DFT results

When the product complex of the gas-phase protolysis Ni(CH2CHCH2)Cp + PH3 → Ni(CH2CHCH2)(PH2) + CpH (spin-zero state) is calculated with ωB97X-D3(BJ), the Ni-C distance (bond that the reaction breaks) is 2.06 Å, the Ni-C Mayer bond order (bond that the reaction breaks) is 1.02, the H-P distance (bond that the reaction breaks) is 2.60 Å, the H-P Mayer bond order (bond that the reaction breaks) is 0.02, the Ni-P distance (bond that the reaction forms) is 2.22 Å and the Ni-P Mayer bond order (bond that the reaction forms) is 0.83.

When the gas-phase protolysis Ni(CH2CHCH2)Cp + CH3CH2OH → Ni(CH3CH2O)Cp + CH3CHCH2 is calculated with ωB97X-D3(BJ), the Ni-C distance (reacting bond in the first reactant) is 1.94 Å, the Ni-C Mayer bond order (reacting bond in the first reactant) is 1.96, the Hirshfeld charge on the Ni in the first reactant is 0.10 e, the H-O distance (reacting bond in the second reactant) is 0.96 Å and the H-O Mayer bond order (reacting bond in the second reactant) is 0.98.

When an intermediate of the gas-phase ligand exchange Ni(EtCp)2 + Al(CH3)3 → Ni(EtCp)(CH3) + Al(EtCp)(CH3)2 (triplet, with both the old and the new bonds) is calculated with ωB97X-D3(BJ), the Ni-C distance (bond that the reaction breaks) is 2.23 Å, the Ni-C Mayer bond order (bond that the reaction breaks) is 0.86, the Al-C distance (bond that the reaction breaks) is 2.07 Å, the Al-C Mayer bond order (bond that the reaction breaks) is 0.64, the Ni-C distance (bond that the reaction forms) is 2.19 Å and the Ni-C Mayer bond order (bond that the reaction forms) is 0.53.

When the product complex of the gas-phase ligand exchange Ni(CH2CHCH2)Cp + Al(N(CH3)2)3 → Ni(N(CH3)2)Cp + Al(CH2CHCH2)(N(CH3)2)2 (singlet) is calculated with ωB97X-D3(BJ), the Ni-C distance (bond that the reaction breaks) is 3.74 Å, the Ni-C Mayer bond order (bond that the reaction breaks) is 0.00, the Al-N distance (bond that the reaction breaks) is 1.92 Å, the Al-N Mayer bond order (bond that the reaction breaks) is 0.70, the Ni-N distance (bond that the reaction forms) is 1.95 Å and the Ni-N Mayer bond order (bond that the reaction forms) is 0.56.

We ran ωB97X-D3(BJ) on the transition state of the gas-phase ligand exchange NiCp(NO) + AlH3 → NiH(NO) + AlH2Cp (S = 0 pathway, step 1 of 2) (remark: spin-contaminated) and found that its Ni-C distance (bond that the reaction breaks) is 2.13 Å, its Ni-C Mayer bond order (bond that the reaction breaks) is 1.70, its Al-H distance (bond that the reaction breaks) is 1.60 Å, its Al-H Mayer bond order (bond that the reaction breaks) is 0.89, its Ni-H distance (bond that the reaction forms) is 2.55 Å and its Ni-H Mayer bond order (bond that the reaction forms) is 0.06.

When the transition state of the gas-phase protolysis NiCp2 + CH3SH → Ni(CH3S)Cp + CpH (along the triplet reaction coordinate) is calculated with ωB97X-D3(BJ), the Ni-C distance (breaking bond) is 2.37 Å, the Ni-C Mayer bond order (breaking bond) is 0.71, the H-S distance (breaking bond) is 1.71 Å, the H-S Mayer bond order (breaking bond) is 0.43, the Ni-S distance (forming bond) is 2.28 Å and the Ni-S Mayer bond order (forming bond) is 0.71.